Calculated properties

[transition-state theory on r2SCAN+rVV10] TiN (100), bare, reaction MoCl5 → MoCl4* + Cl* at a full inhibitor layer of benzoic acid (bound by PhCOOH → C7H5O2* + ½ H2; 5.6 per nm²), 1.78 nm² slab cell, gas phase at 10 Pa (remark: not checked against measurements; a surface atom is drawn up, over an unknown barrier; each molecule is taken to wait as the bound ion; from a constrained structure, not a true saddle; with estimated vibrations): log10 of the reactive uptake coefficient at 400 °C = -34.9